Simulation summary

Ni3ScZr2 (No. 123) was studied in DFT (r2SCAN), where its density of states at the Fermi level equals 0.95 per eV per atom.
Within DFT (r2SCAN), CoSn4 (No. 142) is found to have a density of states at the Fermi level of 0.37 per eV per atom.
Within DFT (r2SCAN), CLa2MgY (No. 123) is found to have a density of states at the Fermi level of 0.87 per eV per atom.
Within DFT (r2SCAN), AuLaPtSn2 (No. 11) is found to have a density of states at the Fermi level of 0.34 per eV per atom.
Within DFT (r2SCAN), B2Nb5Si T2 phase is found to have a density of states at the Fermi level of 0.37 per eV per atom.
Within DFT (r2SCAN), Sc2Si (No. 189) is found to have a density of states at the Fermi level of 0.50 per eV per atom.
Within DFT (r2SCAN), Ag3AuSr (No. 107) is found to have a density of states at the Fermi level of 0.41 per eV per atom.
CaGe6Mn4 (No. 121) was studied in DFT (r2SCAN), where its density of states at the Fermi level equals 0.33 per eV per atom.
Within DFT (r2SCAN), Ra4Ni3CoS8 (Amm2) is found to have a density of states at the Fermi level of 0.26 per eV per atom.
Within DFT (r2SCAN), Ag2Au2Zn (C2/c) is found to have a density of states at the Fermi level of 0.27 per eV per atom.
Within DFT (r2SCAN), Sn2Sr8Zn (No. 12) is found to have a density of states at the Fermi level of 0.37 per eV per atom.
Within DFT (r2SCAN), AsAu2Ca3 (No. 164) is found to have a density of states at the Fermi level of 0.40 per eV per atom.
Within r2SCAN+rVV10, CoSbTe3 (No. 62) is found to have a density of states at the Fermi level of 0.033 per eV per atom.
Within DFT (r2SCAN), ZrVB4 (P6/mmm) is found to have a density of states at the Fermi level of 0.30 per eV per atom.
Within DFT (r2SCAN), CoIrPtRh (No. 99) is found to have a density of states at the Fermi level of 1.03 per eV per atom.
YV2Ru2 (I4/mmm) was studied in DFT (r2SCAN), where its density of states at the Fermi level equals 0.72 per eV per atom.